Computed values

Calculations on V_N defect in the interface region of Al2O3 on GaN(0001) (Al2O3/GaN interface 1, gallium-polar (0001) orientation of the GaN, 1.5 Å into the GaN) with HISS (remark: one site in one model; one charge is only metastable; the defect moves or rebonds away from this site; includes a wider rearrangement of the stack; the same calculation in HSE06 missed its lab check) yield a transition level above valence band of GaN (+1/0) of 4.55 eV. With HISS, we obtain for a vacant O site near the interface of SiO2 on both polar faces of GaN (1.2 Å inside the a-SiO2 layer, measured from interface 1 with the Ga-face (0001) of GaN, site bonded to 1 Ga atoms and 1 Si atoms) (remark: one site in one model; the same calculation in HSE06 missed its lab check) a transition level above valence band of GaN (+2/0) of 2.90 eV.